Relaxed structures from a DFT study of Al substituting for Si at the coincidence interface of tetragonal MoSi2(110) with N-terminated TiN(111)

They can include metastable forms and reference structures, such as a clean host or a free molecule. Learned potentials proposed many of the starting structures, and made any amorphous part.

A periodic cell (AlMo26N36Si51Ti27), relaxed in r2SCAN with the first 30 atoms held:
141
Lattice="9.0347 0 0 4.4959 7.8367 0 1.022 0.5919 23.6454" pbc="T T T"
Ti 1.481 0.875 19.153
Ti 4.508 0.895 19.246
Ti 7.517 0.874 19.198
Ti 2.994 3.488 19.2
Ti 5.972 3.499 19.177
Ti 9.009 3.476 19.153
Ti 4.486 6.066 19.177
Ti 10.533 6.091 19.246
Ti 7.482 6.087 19.255
N 4.514 2.606 20.216
N 9.011 5.101 20.225
N 6.029 5.245 20.211
N 12.02 5.245 20.216
N 7.388 7.903 20.225
N 10.524 2.616 20.314
N 10.594 7.89 20.313
N 7.52 2.629 20.369
N 13.536 7.84 20.369
Mo 9.047 1.76 21.849
Si 6.799 3.035 22.034
Si 11.227 3.023 22.005
Si 9.047 4.551 21.963
Si 13.53 7.013 22.034
Si 6.929 8.209 21.963
Si 11.17 8.223 22.036
Mo 4.515 1.828 22.251
Mo 6.718 5.645 22.257
Mo 11.346 5.633 22.251
Si 4.536 4.381 22.397
Si 8.975 6.952 22.472
Si 6.912 0.532 0.714
Si 9.102 1.8 0.658
Mo 6.878 3.114 0.739
Mo 4.595 7.055 0.738
Si 2.355 0.543 0.769
Si 4.62 1.811 0.771
Mo 2.34 3.116 0.816
Si 4.631 4.444 0.823
Si 9.15 4.41 0.769
Si 11.377 5.744 0.771
Mo 9.144 7.057 0.811
Si 6.839 5.723 0.862
Mo 3.494 1.169 3.035
Mo 8.011 1.175 3.011
Si 5.768 2.486 3.015
Si 10.267 2.482 3.037
Si 3.457 3.771 3.039
Si 7.991 3.769 3.025
Mo 5.735 5.091 3.037
Mo 10.253 5.096 3.035
Si 8.016 6.411 3.046
Si 12.527 6.414 3.013
Si 5.712 7.704 3.022
Si 10.251 7.705 3.043
Si 2.372 0.538 5.295
Si 6.904 0.542 5.289
Si 4.609 1.83 5.293
Si 9.123 1.827 5.306
Mo 2.351 3.136 5.284
Mo 6.875 3.137 5.282
Si 4.615 4.447 5.301
Si 9.14 4.447 5.299
Si 6.853 5.744 5.289
Si 11.373 5.743 5.29
Mo 4.602 7.061 5.28
Mo 9.126 7.06 5.28
Mo 3.485 1.195 7.532
Mo 5.733 5.095 7.52
Mo 10.255 5.093 7.535
Si 7.998 6.413 7.517
Si 10.266 7.729 7.534
Mo 8.017 1.204 7.563
Si 5.752 2.504 7.574
Si 10.26 2.492 7.609
Si 3.453 3.782 7.579
Si 7.994 3.796 7.589
Si 12.517 6.409 7.555
Si 5.728 7.716 7.57
Mo 4.626 7.033 9.726
Mo 9.144 7.081 9.661
Si 2.451 0.46 9.821
Si 6.877 0.528 9.836
Si 4.614 1.811 9.815
Mo 2.375 3.159 9.842
Mo 6.824 3.203 9.813
Si 4.603 4.478 9.764
Si 9.111 4.579 9.842
Si 6.876 5.781 9.751
Si 11.363 5.788 9.811
Si 9.036 1.78 10.004
Mo 1.393 0.904 12.023
Mo 9.021 3.401 12.019
Al 4.518 6.097 12.089
Si 9.118 7.047 12.087
Si 3.049 3.519 12.162
Si 6.069 3.502 12.163
N 4.535 2.803 12.98
N 12.149 5.106 13.048
N 7.369 2.687 13.13
N 10.718 2.706 13.103
N 5.929 5.106 13.074
N 9.038 5.35 13.059
N 13.509 7.715 13.139
N 7.619 7.797 13.054
N 10.389 7.767 13.194
Ti 9.008 1.741 14.12
Ti 6.007 1.634 14.236
Ti 11.991 7.007 14.22
Ti 3.041 1.671 14.306
Ti 7.576 4.423 14.28
Ti 10.499 4.41 14.289
Ti 6.082 6.982 14.261
Ti 4.516 4.361 14.465
Ti 8.976 6.92 14.49
N 7.515 0.866 15.446
N 1.496 0.87 15.469
N 4.513 0.886 15.539
N 3.005 3.479 15.528
N 6.009 3.477 15.535
N 9.02 3.476 15.48
N 4.496 6.095 15.522
N 10.541 6.081 15.54
N 7.48 6.083 15.574
Ti 7.503 2.6 16.682
Ti 10.536 2.618 16.674
Ti 6.03 5.244 16.724
Ti 12.014 5.221 16.749
Ti 13.508 7.829 16.676
Ti 4.502 2.604 16.759
Ti 9.012 5.231 16.764
Ti 7.521 7.831 16.755
Ti 10.488 7.829 16.756
N 2.987 1.744 17.94
N 6.031 1.738 17.947
N 9.008 1.734 17.93
N 7.514 4.337 17.935
N 10.518 4.34 17.942
N 5.984 6.982 17.932
N 12.03 6.986 17.945
N 4.496 4.357 17.964
N 9.009 6.965 17.999

A periodic cell (AlMo26N36Si51Ti27), relaxed in r2SCAN with the first 30 atoms held:
141
Lattice="9.0347 0 0 4.4959 7.8367 0 1.022 0.5919 23.6454" pbc="T T T"
Ti 1.481 0.875 19.153
Ti 4.508 0.895 19.246
Ti 7.517 0.874 19.198
Ti 2.994 3.488 19.2
Ti 5.972 3.499 19.177
Ti 9.009 3.476 19.153
Ti 4.486 6.066 19.177
Ti 10.533 6.091 19.246
Ti 7.482 6.087 19.255
N 4.514 2.606 20.216
N 9.011 5.101 20.225
N 6.029 5.245 20.211
N 12.02 5.245 20.216
N 7.388 7.903 20.225
N 10.524 2.616 20.314
N 10.594 7.89 20.313
N 7.52 2.629 20.369
N 13.536 7.84 20.369
Mo 9.047 1.76 21.849
Si 6.799 3.035 22.034
Si 11.227 3.023 22.005
Si 9.047 4.551 21.963
Si 13.53 7.013 22.034
Si 6.929 8.209 21.963
Si 11.17 8.223 22.036
Mo 4.515 1.828 22.251
Mo 6.718 5.645 22.257
Mo 11.346 5.633 22.251
Si 4.536 4.381 22.397
Si 8.975 6.952 22.472
Si 6.907 0.521 0.716
Si 9.097 1.79 0.658
Mo 6.874 3.103 0.739
Mo 4.591 7.044 0.74
Si 2.351 0.532 0.768
Si 4.616 1.801 0.772
Mo 2.335 3.106 0.815
Si 4.629 4.434 0.823
Si 9.146 4.4 0.768
Si 11.373 5.734 0.773
Mo 9.14 7.047 0.814
Si 6.836 5.712 0.862
Mo 3.486 1.15 3.036
Mo 8.003 1.155 3.012
Si 5.761 2.466 3.015
Si 10.258 2.462 3.033
Si 7.983 3.749 3.025
Si 3.45 3.751 3.038
Mo 5.729 5.071 3.037
Mo 10.246 5.077 3.036
Si 8.008 6.391 3.047
Si 12.52 6.395 3.016
Si 5.704 7.684 3.025
Si 10.243 7.686 3.047
Si 2.359 0.508 5.297
Si 6.892 0.512 5.293
Si 4.597 1.8 5.293
Si 9.111 1.797 5.306
Mo 2.34 3.108 5.282
Mo 6.864 3.108 5.285
Si 4.605 4.42 5.301
Si 9.128 4.419 5.297
Si 6.841 5.715 5.292
Si 11.363 5.717 5.293
Mo 4.591 7.033 5.285
Mo 9.114 7.032 5.28
Mo 3.473 1.149 7.527
Mo 5.715 5.063 7.528
Mo 10.239 5.066 7.527
Si 7.982 6.376 7.522
Si 10.253 7.691 7.539
Mo 8.006 1.157 7.574
Si 5.737 2.465 7.574
Si 10.242 2.452 7.592
Si 3.439 3.745 7.563
Si 7.978 3.76 7.587
Si 12.507 6.375 7.574
Si 5.71 7.675 7.587
Mo 9.133 7.043 9.665
Si 2.442 0.423 9.824
Si 6.856 0.491 9.846
Si 4.58 1.776 9.817
Mo 2.326 3.1 9.761
Mo 6.804 3.164 9.81
Si 4.566 4.398 9.759
Si 9.096 4.534 9.825
Si 6.869 5.731 9.763
Si 11.334 5.716 9.817
Mo 4.609 6.953 9.811
Si 9.011 1.74 10.015
Mo 1.417 0.939 12.007
Mo 9.034 3.388 12.008
Al 3.081 3.538 12.097
Si 9.119 7.036 12.095
Si 6.058 3.491 12.162
Si 4.522 6.143 12.161
N 4.602 2.783 13.039
N 5.881 5.159 13.014
N 12.218 5.232 13.04
N 7.383 2.719 13.129
N 10.675 2.703 13.129
N 9.043 5.359 13.063
N 13.547 7.676 13.13
N 7.628 7.803 13.063
N 10.397 7.776 13.195
Ti 9.015 1.741 14.118
Ti 6.011 1.666 14.237
Ti 11.951 7.009 14.237
Ti 3.045 1.713 14.268
Ti 7.596 4.439 14.287
Ti 10.515 4.412 14.27
Ti 6.112 7.004 14.286
Ti 4.518 4.369 14.464
Ti 8.982 6.952 14.503
N 1.505 0.882 15.469
N 4.515 0.907 15.538
N 7.525 0.878 15.453
N 3.01 3.496 15.52
N 6.022 3.498 15.532
N 9.028 3.491 15.469
N 4.51 6.107 15.532
N 10.549 6.09 15.538
N 7.492 6.092 15.577
Ti 4.507 2.616 16.749
Ti 7.507 2.605 16.683
Ti 10.545 2.628 16.663
Ti 12.026 5.233 16.75
Ti 6.044 5.253 16.73
Ti 13.509 7.84 16.683
Ti 9.021 5.255 16.756
Ti 7.526 7.836 16.756
Ti 10.509 7.84 16.757
N 6.035 1.747 17.948
N 9.013 1.74 17.929
N 2.99 1.753 17.939
N 7.522 4.344 17.934
N 10.523 4.346 17.939
N 5.99 6.989 17.933
N 12.033 6.991 17.948
N 4.499 4.359 17.965
N 9.014 6.974 18

A periodic cell (AlMo26N36Si51Ti27), relaxed in r2SCAN with the first 30 atoms held:
141
Lattice="9.0347 0 0 4.4959 7.8367 0 1.022 0.5919 23.6454" pbc="T T T"
Ti 1.481 0.875 19.153
Ti 4.508 0.895 19.246
Ti 7.517 0.874 19.198
Ti 2.994 3.488 19.2
Ti 5.972 3.499 19.177
Ti 9.009 3.476 19.153
Ti 4.486 6.066 19.177
Ti 10.533 6.091 19.246
Ti 7.482 6.087 19.255
N 4.514 2.606 20.216
N 9.011 5.101 20.225
N 6.029 5.245 20.211
N 12.02 5.245 20.216
N 7.388 7.903 20.225
N 10.524 2.616 20.314
N 10.594 7.89 20.313
N 7.52 2.629 20.369
N 13.536 7.84 20.369
Mo 9.047 1.76 21.849
Si 6.799 3.035 22.034
Si 11.227 3.023 22.005
Si 9.047 4.551 21.963
Si 13.53 7.013 22.034
Si 6.929 8.209 21.963
Si 11.17 8.223 22.036
Mo 4.515 1.828 22.251
Mo 6.718 5.645 22.257
Mo 11.346 5.633 22.251
Si 4.536 4.381 22.397
Si 8.975 6.952 22.472
Si 6.918 0.521 0.715
Si 9.107 1.79 0.659
Mo 6.885 3.102 0.741
Mo 4.601 7.045 0.742
Si 2.362 0.533 0.769
Si 4.626 1.801 0.77
Mo 2.346 3.107 0.819
Si 4.639 4.434 0.822
Si 9.156 4.4 0.768
Si 11.383 5.734 0.77
Mo 9.15 7.047 0.814
Si 6.845 5.711 0.862
Mo 3.507 1.149 3.04
Mo 8.023 1.156 3.016
Si 5.78 2.466 3.015
Si 10.278 2.462 3.036
Si 8.001 3.749 3.023
Si 3.47 3.751 3.038
Mo 5.748 5.071 3.04
Mo 10.264 5.079 3.039
Si 8.027 6.392 3.046
Si 12.54 6.396 3.014
Si 5.724 7.685 3.022
Si 10.262 7.686 3.044
Si 2.389 0.508 5.298
Si 6.919 0.512 5.289
Si 4.626 1.8 5.294
Si 9.141 1.798 5.303
Mo 2.369 3.109 5.286
Mo 6.892 3.109 5.288
Si 4.636 4.42 5.3
Si 9.156 4.418 5.292
Si 6.872 5.717 5.293
Si 11.391 5.714 5.287
Mo 4.621 7.032 5.285
Mo 9.145 7.031 5.289
Mo 3.501 1.163 7.533
Mo 10.285 5.046 7.534
Mo 5.759 5.067 7.534
Si 8.035 6.379 7.53
Si 12.555 6.385 7.539
Mo 8.041 1.16 7.568
Si 10.278 2.449 7.601
Si 5.771 2.463 7.573
Si 3.482 3.74 7.569
Si 8.013 3.759 7.58
Si 5.759 7.681 7.584
Si 10.281 7.686 7.552
Si 11.425 5.714 9.718
Mo 9.207 7.026 9.652
Si 6.895 0.5 9.842
Si 4.64 1.746 9.832
Mo 2.388 3.108 9.815
Mo 6.849 3.162 9.815
Si 4.632 4.4 9.757
Si 9.123 4.521 9.825
Si 6.918 5.742 9.769
Mo 4.649 6.964 9.791
Si 2.52 0.412 9.854
Si 9.068 1.741 9.959
Mo 1.434 0.9 12.029
Mo 8.973 3.341 11.994
Al 10.304 6.269 12.033
Si 3.015 3.516 12.117
Si 6.01 3.507 12.14
Si 4.531 6.168 12.116
N 12.06 5.252 12.834
N 4.481 2.861 12.969
N 5.81 5.163 13.001
N 7.306 2.708 13.119
N 10.707 2.74 13.093
N 9.103 5.236 13.106
N 13.515 7.67 13.129
N 10.497 7.749 13.217
N 7.444 7.889 13.164
Ti 8.989 1.745 14.118
Ti 6.003 1.595 14.216
Ti 8.843 7.004 14.207
Ti 3.007 1.721 14.33
Ti 7.603 4.418 14.258
Ti 6.034 6.982 14.332
Ti 11.99 7.02 14.349
Ti 10.491 4.383 14.417
Ti 4.51 4.364 14.479
N 1.469 0.893 15.478
N 4.502 0.868 15.497
N 7.512 0.89 15.458
N 3.001 3.491 15.541
N 5.984 3.501 15.515
N 9.002 3.477 15.474
N 4.491 6.102 15.543
N 7.506 6.1 15.529
N 10.517 6.095 15.545
Ti 7.491 2.611 16.678
Ti 10.517 2.636 16.693
Ti 6.016 5.262 16.725
Ti 9.005 5.27 16.73
Ti 7.53 7.834 16.736
Ti 10.473 7.822 16.726
Ti 13.491 7.844 16.709
Ti 4.479 2.626 16.751
Ti 12.055 5.213 16.773
N 2.987 1.744 17.937
N 6.021 1.741 17.939
N 8.998 1.745 17.937
N 7.517 4.349 17.924
N 10.507 4.354 17.94
N 5.99 6.987 17.933
N 4.504 4.355 17.976
N 9.002 6.976 17.991
N 12.015 6.994 17.951

A periodic cell (AlMo26N36Si51Ti27), relaxed in r2SCAN with the first 30 atoms held:
141
Lattice="9.0347 0 0 4.4959 7.8367 0 1.022 0.5919 23.6454" pbc="T T T"
Ti 1.481 0.875 19.153
Ti 4.508 0.895 19.246
Ti 7.517 0.874 19.198
Ti 2.994 3.488 19.2
Ti 5.972 3.499 19.177
Ti 9.009 3.476 19.153
Ti 4.486 6.066 19.177
Ti 10.533 6.091 19.246
Ti 7.482 6.087 19.255
N 4.514 2.606 20.216
N 9.011 5.101 20.225
N 6.029 5.245 20.211
N 12.02 5.245 20.216
N 7.388 7.903 20.225
N 10.524 2.616 20.314
N 10.594 7.89 20.313
N 7.52 2.629 20.369
N 13.536 7.84 20.369
Mo 9.047 1.76 21.849
Si 6.799 3.035 22.034
Si 11.227 3.023 22.005
Si 9.047 4.551 21.963
Si 13.53 7.013 22.034
Si 6.929 8.209 21.963
Si 11.17 8.223 22.036
Mo 4.515 1.828 22.251
Mo 6.718 5.645 22.257
Mo 11.346 5.633 22.251
Si 4.536 4.381 22.397
Si 8.975 6.952 22.472
Si 6.893 0.513 0.725
Si 9.085 1.783 0.663
Mo 6.862 3.096 0.741
Mo 4.579 7.038 0.741
Si 2.339 0.526 0.771
Si 4.604 1.795 0.778
Mo 2.322 3.099 0.813
Si 4.616 4.428 0.825
Si 9.133 4.395 0.771
Si 11.361 5.727 0.778
Mo 9.129 7.041 0.817
Si 6.825 5.707 0.864
Mo 3.462 1.136 3.039
Mo 7.978 1.142 3.014
Si 10.232 2.447 3.038
Si 5.735 2.451 3.023
Si 3.426 3.739 3.042
Si 7.959 3.735 3.031
Mo 5.704 5.058 3.037
Mo 10.221 5.064 3.039
Si 12.493 6.381 3.023
Si 5.679 7.672 3.03
Si 7.985 6.379 3.055
Si 10.219 7.673 3.06
Si 2.322 0.488 5.297
Si 6.854 0.491 5.314
Si 4.566 1.782 5.31
Si 9.073 1.776 5.335
Mo 2.305 3.089 5.28
Mo 6.825 3.091 5.282
Si 4.566 4.398 5.304
Si 9.093 4.398 5.297
Si 6.803 5.694 5.294
Si 11.332 5.701 5.31
Mo 4.556 7.008 5.282
Mo 9.083 7.015 5.296
Mo 3.421 1.128 7.538
Mo 7.985 1.146 7.549
Mo 5.664 5.034 7.515
Mo 10.194 5.032 7.538
Si 7.92 6.341 7.51
Si 5.708 2.421 7.605
Si 10.201 2.429 7.58
Si 3.399 3.722 7.57
Si 7.925 3.724 7.587
Si 12.454 6.373 7.604
Si 5.653 7.647 7.587
Si 10.225 7.676 7.617
Mo 8.985 6.958 9.685
Si 2.338 0.423 9.754
Si 4.578 1.696 9.786
Mo 2.326 3.101 9.831
Mo 6.738 3.167 9.829
Si 4.501 4.361 9.762
Si 9.044 4.445 9.755
Si 6.778 5.68 9.762
Si 11.263 5.754 9.786
Mo 4.578 6.895 9.829
Si 8.576 1.488 10.157
Al 10.911 8.074 11.156
Mo 1.345 1.03 11.922
Mo 9.078 3.28 11.922
Si 8.534 6.697 11.981
Si 3.043 3.516 12.135
Si 6.069 3.517 12.158
Si 4.549 6.14 12.158
N 4.543 2.83 12.987
N 5.894 5.167 13.02
N 12.229 5.158 12.987
N 10.753 2.748 13.148
N 7.399 2.764 13.136
N 8.967 5.326 13.056
N 13.593 7.668 13.136
N 7.561 7.754 13.056
N 10.6 7.892 13.086
Ti 9.041 1.756 14.148
Ti 3.071 1.682 14.292
Ti 6.042 1.689 14.263
Ti 7.575 4.442 14.347
Ti 10.501 4.451 14.293
Ti 6.102 6.986 14.347
Ti 11.986 7.025 14.264
Ti 9.066 7.003 14.409
Ti 4.531 4.378 14.463
N 1.52 0.894 15.466
N 4.546 0.913 15.515
N 7.554 0.895 15.457
N 3.014 3.499 15.516
N 6.036 3.503 15.527
N 9.046 3.499 15.466
N 4.521 6.117 15.527
N 10.569 6.114 15.516
N 7.542 6.121 15.562
Ti 4.533 2.63 16.743
Ti 7.53 2.63 16.692
Ti 10.553 2.632 16.663
Ti 6.038 5.251 16.742
Ti 9.048 5.272 16.724
Ti 12.05 5.25 16.743
Ti 10.512 7.842 16.719
Ti 13.542 7.849 16.692
Ti 7.553 7.851 16.724
N 6.043 1.749 17.946
N 9.023 1.747 17.934
N 3 1.755 17.933
N 7.538 4.353 17.933
N 10.529 4.355 17.933
N 6.007 6.999 17.933
N 12.038 6.997 17.946
N 4.506 4.363 17.965
N 9.029 6.983 17.99

A periodic cell (AlMo26N36Si51Ti27), relaxed in r2SCAN with the first 30 atoms held:
141
Lattice="9.0347 0 0 4.4959 7.8367 0 1.022 0.5919 23.6454" pbc="T T T"
Ti 1.481 0.875 19.153
Ti 4.508 0.895 19.246
Ti 7.517 0.874 19.198
Ti 2.994 3.488 19.2
Ti 5.972 3.499 19.177
Ti 9.009 3.476 19.153
Ti 4.486 6.066 19.177
Ti 10.533 6.091 19.246
Ti 7.482 6.087 19.255
N 4.514 2.606 20.216
N 9.011 5.101 20.225
N 6.029 5.245 20.211
N 12.02 5.245 20.216
N 7.388 7.903 20.225
N 10.524 2.616 20.314
N 10.594 7.89 20.313
N 7.52 2.629 20.369
N 13.536 7.84 20.369
Mo 9.047 1.76 21.849
Si 6.799 3.035 22.034
Si 11.227 3.023 22.005
Si 9.047 4.551 21.963
Si 13.53 7.013 22.034
Si 6.929 8.209 21.963
Si 11.17 8.223 22.036
Mo 4.515 1.828 22.251
Mo 6.718 5.645 22.257
Mo 11.346 5.633 22.251
Si 4.536 4.381 22.397
Si 8.975 6.952 22.472
Si 6.912 0.525 0.72
Si 9.103 1.794 0.664
Mo 6.879 3.107 0.741
Mo 4.596 7.049 0.741
Si 2.356 0.536 0.772
Si 4.621 1.805 0.775
Mo 2.34 3.11 0.818
Si 4.632 4.438 0.826
Si 9.15 4.404 0.772
Si 11.378 5.738 0.774
Mo 9.145 7.051 0.815
Si 6.84 5.716 0.866
Mo 3.495 1.157 3.04
Mo 8.012 1.163 3.015
Si 5.768 2.473 3.021
Si 10.268 2.469 3.041
Si 3.46 3.759 3.045
Si 7.991 3.756 3.032
Mo 5.737 5.077 3.041
Mo 10.255 5.085 3.039
Si 12.528 6.402 3.02
Si 5.714 7.692 3.031
Si 8.017 6.399 3.051
Si 10.253 7.694 3.052
Si 2.375 0.521 5.317
Si 6.904 0.522 5.304
Si 4.611 1.812 5.305
Si 9.125 1.808 5.311
Mo 2.353 3.119 5.287
Mo 6.875 3.117 5.293
Si 4.616 4.428 5.314
Si 9.142 4.429 5.301
Si 6.854 5.727 5.293
Si 11.377 5.727 5.299
Mo 4.604 7.043 5.285
Mo 9.129 7.043 5.284
Mo 3.473 1.161 7.535
Mo 5.732 5.082 7.529
Mo 10.262 5.073 7.525
Si 7.999 6.385 7.523
Mo 8.026 1.168 7.58
Si 5.752 2.478 7.618
Si 10.258 2.466 7.616
Si 3.45 3.742 7.592
Si 8.002 3.774 7.578
Si 12.521 6.388 7.57
Si 5.729 7.692 7.585
Si 10.256 7.716 7.557
Si 4.605 4.418 9.721
Mo 9.153 7.011 9.669
Si 2.474 0.438 9.82
Si 6.869 0.509 9.83
Mo 2.317 3.168 9.846
Mo 6.875 3.206 9.816
Si 9.121 4.539 9.821
Si 6.895 5.75 9.764
Si 11.358 5.753 9.816
Mo 4.632 6.971 9.81
Al 4.633 1.799 10.024
Si 9.049 1.761 10.004
Mo 1.426 0.929 12.011
Mo 9.009 3.404 12.031
Si 3.045 3.534 12.133
Si 6.07 3.511 12.138
Si 4.533 6.142 12.14
Si 9.127 7.036 12.078
N 4.534 2.816 12.953
N 5.872 5.156 13.009
N 12.218 5.16 12.973
N 7.352 2.709 13.125
N 10.73 2.739 13.094
N 9.041 5.35 13.06
N 13.532 7.661 13.119
N 7.621 7.797 13.057
N 10.391 7.769 13.189
Ti 9.011 1.742 14.098
Ti 6.005 1.652 14.24
Ti 11.939 7.012 14.24
Ti 3.039 1.684 14.298
Ti 7.589 4.427 14.284
Ti 10.492 4.423 14.311
Ti 6.1 7.001 14.279
Ti 4.513 4.368 14.46
Ti 8.963 6.938 14.481
N 7.52 0.875 15.434
N 1.494 0.88 15.462
N 4.512 0.895 15.538
N 3.005 3.492 15.518
N 6.008 3.489 15.522
N 9.022 3.481 15.466
N 4.497 6.098 15.52
N 10.539 6.094 15.54
N 7.483 6.088 15.576
Ti 4.498 2.618 16.749
Ti 7.5 2.603 16.674
Ti 10.536 2.621 16.662
Ti 6.031 5.244 16.724
Ti 10.495 7.83 16.745
Ti 13.506 7.835 16.674
Ti 9.018 5.247 16.756
Ti 12.025 5.226 16.751
Ti 7.519 7.838 16.754
N 2.986 1.749 17.938
N 6.032 1.743 17.943
N 9.008 1.737 17.928
N 7.517 4.339 17.931
N 10.518 4.344 17.938
N 5.985 6.986 17.93
N 12.029 6.99 17.944
N 4.498 4.358 17.964
N 9.009 6.971 18

A periodic cell (AlMo26N36Si51Ti27), relaxed in r2SCAN with the first 30 atoms held:
141
Lattice="9.0347 0 0 4.4959 7.8367 0 1.022 0.5919 23.6454" pbc="T T T"
Ti 1.481 0.875 19.153
Ti 4.508 0.895 19.246
Ti 7.517 0.874 19.198
Ti 2.994 3.488 19.2
Ti 5.972 3.499 19.177
Ti 9.009 3.476 19.153
Ti 4.486 6.066 19.177
Ti 10.533 6.091 19.246
Ti 7.482 6.087 19.255
N 4.514 2.606 20.216
N 9.011 5.101 20.225
N 6.029 5.245 20.211
N 12.02 5.245 20.216
N 7.388 7.903 20.225
N 10.524 2.616 20.314
N 10.594 7.89 20.313
N 7.52 2.629 20.369
N 13.536 7.84 20.369
Mo 9.047 1.76 21.849
Si 6.799 3.035 22.034
Si 11.227 3.023 22.005
Si 9.047 4.551 21.963
Si 13.53 7.013 22.034
Si 6.929 8.209 21.963
Si 11.17 8.223 22.036
Mo 4.515 1.828 22.251
Mo 6.718 5.645 22.257
Mo 11.346 5.633 22.251
Si 4.536 4.381 22.397
Si 8.975 6.952 22.472
Si 6.914 0.525 0.72
Si 9.105 1.794 0.663
Mo 6.881 3.107 0.742
Mo 4.599 7.049 0.742
Si 2.358 0.537 0.773
Si 4.623 1.805 0.775
Mo 2.343 3.111 0.818
Si 4.635 4.438 0.826
Si 9.153 4.405 0.773
Si 11.38 5.738 0.775
Mo 9.147 7.051 0.814
Si 6.843 5.717 0.866
Mo 3.5 1.157 3.04
Mo 8.017 1.164 3.015
Si 5.774 2.475 3.022
Si 10.272 2.47 3.042
Si 3.465 3.76 3.045
Si 7.997 3.759 3.031
Mo 5.742 5.079 3.042
Mo 10.259 5.086 3.04
Si 12.534 6.402 3.022
Si 5.719 7.692 3.031
Si 8.021 6.399 3.053
Si 10.255 7.693 3.051
Si 2.377 0.518 5.311
Si 6.913 0.524 5.294
Si 4.616 1.813 5.296
Si 9.133 1.81 5.311
Mo 2.359 3.12 5.285
Mo 6.885 3.12 5.289
Si 4.627 4.433 5.322
Si 9.146 4.43 5.311
Si 6.863 5.728 5.301
Si 11.384 5.727 5.296
Mo 4.612 7.045 5.289
Mo 9.132 7.042 5.291
Mo 3.493 1.177 7.54
Mo 5.728 5.071 7.527
Mo 10.273 5.07 7.541
Si 10.28 7.708 7.531
Mo 8.035 1.174 7.567
Si 5.763 2.476 7.576
Si 10.267 2.467 7.603
Si 3.465 3.76 7.575
Si 7.993 3.784 7.613
Si 8.003 6.389 7.561
Si 12.53 6.393 7.576
Si 5.739 7.676 7.613
Si 4.624 4.432 9.735
Mo 9.187 7.075 9.669
Si 2.478 0.451 9.811
Si 6.887 0.51 9.828
Si 4.633 1.786 9.822
Mo 2.387 3.136 9.835
Mo 6.843 3.113 9.825
Si 9.138 4.552 9.812
Si 11.368 5.756 9.823
Mo 4.584 7.013 9.825
Si 9.068 1.774 9.996
Al 6.907 5.754 9.974
Mo 1.414 0.896 12.018
Mo 8.997 3.406 12.02
Si 3.051 3.519 12.142
Si 6.043 3.483 12.136
Si 4.507 6.134 12.136
Si 9.142 7.05 12.079
N 4.525 2.813 12.977
N 5.865 5.15 13.001
N 12.206 5.15 12.977
N 9.041 5.352 13.048
N 7.622 7.804 13.047
N 7.343 2.705 13.123
N 10.72 2.729 13.081
N 13.515 7.648 13.123
N 10.393 7.772 13.196
Ti 9.011 1.739 14.084
Ti 6 1.653 14.248
Ti 11.935 7.006 14.249
Ti 3.043 1.685 14.308
Ti 7.586 4.423 14.268
Ti 10.49 4.424 14.308
Ti 6.093 7.005 14.267
Ti 4.51 4.364 14.464
Ti 8.957 6.936 14.476
N 7.519 0.875 15.434
N 1.49 0.878 15.46
N 4.509 0.891 15.54
N 2.999 3.49 15.516
N 6.005 3.49 15.524
N 9.017 3.48 15.46
N 4.494 6.097 15.523
N 10.533 6.092 15.541
N 7.48 6.086 15.572
Ti 7.499 2.603 16.673
Ti 10.531 2.619 16.66
Ti 6.029 5.245 16.723
Ti 10.488 7.828 16.742
Ti 13.504 7.835 16.674
Ti 4.494 2.619 16.752
Ti 9.019 5.244 16.755
Ti 12.021 5.221 16.752
Ti 7.516 7.839 16.754
N 2.984 1.748 17.938
N 6.03 1.742 17.943
N 9.007 1.737 17.927
N 7.515 4.339 17.93
N 10.515 4.344 17.938
N 5.984 6.986 17.93
N 12.026 6.99 17.943
N 4.497 4.358 17.964
N 9.006 6.969 17.999
